Crystal & System & Theory & Remark & Result \\
\hline
V_O near the amorphous-Al$_{2}$O$_{3}$/SnO(001) interface & 7.6 Å into the SnO from interface 2, site bonded to 4 Sn & HSE06+D3(BJ) & one site in one model; this method missed its lab check & isotropic 119Sn hyperfine splitting constant of the atom bearing the most spin density, in the +1 charge state 280.0 MHz \\
R3m InGaZnO$_{4}$ with 11.1% of the Zn atoms replaced by Ge (1.4×10²¹ cm⁻³) & crystalline, separate Ga and Zn layers, periodic dopants (q = 0, site sym. m), undoped r2SCAN cell, w/o SOC & r²SCAN & not checked against measurements & E$_{F}$ relative to the CB edge (undoped host, rigid bands, equal number of added electrons) 1.875 eV; g(E$_{F}$) of the undoped host in the rigid-band model at equal electron concentration 3.1e+21 per eV per cm³ \\
amorphous oxide with a metal composition of In:Ga:Zn = 4:1:1 & O atom (neighbours Ga at 1.87 Å (which has 4 O), Ga at 1.98 Å (4 O), Zn at 2.05 Å (3 O), In at 2.18 Å (5 O); 2.54 Å from the defect) at an O vacancy (charge 0; the missing O was bonded to 2 In, 1 Ga and 1 Zn; nearest metals Zn at 1.7 Å, Ga at 1.7 Å, In at 2.4 Å, In at 2.4 Å and Ga at 3.3 Å), 1 eV smearing, energy calibration from the experimental ZnO peak position & r2SCAN with half a core hole & not checked against measurements; a learned potential made the glass & oxygen K-edge photoabsorption cross section at peak 1 of 2 1.09 Mb; peak absorption cross section at the oxygen K edge (2nd peak out of 2) 1.39 Mb \\
wurtzite GaN co-doped with Be (16.7% of cation sites) and Ti (16.7% of cation sites) & stress-free, one Ga$_{32}$Be$_{8}$Ti$_{8}$N$_{48}$ SQS, most favourable unconstrained ferroelectric reversal path identified in a cell of 48 f.u. & HSE06 on r2SCAN+rVV10 geometries & not checked against measurements & energy barrier to polarisation reversal, ΔE$_{b}$ 85.0 meV per formula unit \\
Si2H6 adsorbed on Si-terminated CoSi2(111) precovered with 2.7 Me-amd per nm² & 1.49 nm² cell, Me-amd: N,N'-dimethylacetamidinate & optB88-vdW//rev-vdW-DF2 & the same calculation in rev-vdW-DF2 missed its lab check on clean surfaces; the layer has a lower arrangement that the search missed; the clean surface's cell may differ in width & weakening of adsorption relative to the clean surface (positive if weaker) -0.47 eV \\
hydroxylated (101) face of α-cristobalite SiO$_{2}$ with 4.9 OH nm⁻² present as single silanols & band of the torsion of OH bonded to Si (mixed with the bend of SiH bonded to two N and O; the lower in wavenumber of 2 such; one mode per cell) at the reacting site after the step Hf-O-H* + SiH(NMe2)3 → Hf-O-SiH(NMe2)2* + HNMe2 (earlier: HfCl4 binds at O-H and loses Cl as HCl, then H2O replaces the grafted group's Cl with OH, releasing HCl (three times)), computational cell 1.6 nm² in area & rev-vdW-DF2 & such values missed their lab check in r2SCAN+rVV10; the product may have lower forms & harmonic vibrational wavenumber ν̃ 820 1/cm \\
H-Si(110) with one Si-H bond on each topmost Si atom & one impact of a neutral 25 eV Ar atom, polar angle 0°, aim 0.1 Å from highest Si, trajectory clearing H at 1.2 Å above the top by 0.91 Å and Si at the top by 0.10 Å, T$_{slab}$ = 0 K, depth origin at the host's highest atom, positive downward & r2SCAN molecular dynamics & one trajectory, not a mean & kinetic energy of the target slab 333 fs into the simulation 7.02 eV; kinetic energy of the target slab 374.3 fs into the simulation 6.60 eV \\
a-GaZnO (Ga:Zn = 2:1) & Zn atom (with a share of the trapped electrons; neighbours O at 1.98, 1.99 and 2.14 Å; nearest metal Ga at 2.44 Å; 3.31 Å from the defect) at interstitial H (charge -1; as a hydroxyl; nearest metals Ga at 2.4 Å, Zn at 2.7 Å, Ga at 2.7 Å, Ga at 3.0 Å and Zn at 3.1 Å) & r²SCAN & such values missed their lab check; a learned potential made the glass; metals trap two of the electrons & nuclear quadrupole coupling constant C_Q of ⁶⁷Zn 19.5 MHz; quadrupolar asymmetry parameter η$_{Q}$ 0.30 \\